RPBE//r²SCAN+rVV10 gives β-Si3N4(10-10) with 4.5 NH2 and 4.5 NH per nm², after adsorbing 1.5 HF per nm² (1.32 nm² cell) a change in vacuum level on surface modification, aligned to the potential in the slab interior of 0.19 eV.
rev-vdW-DF2//r²SCAN+rVV10 predicts that F-terminated Si(111) (one F per top Si atom) with 5.2 F per nm² additionally adsorbed (in-plane supercell area: 1.15 nm2) (remark: a rebuilt layer, which a real surface needn't reach; r2SCAN+rVV10 missed its lab check on level shifts) has a change in vacuum level on surface modification, aligned to the potential in the slab interior of -0.22 eV.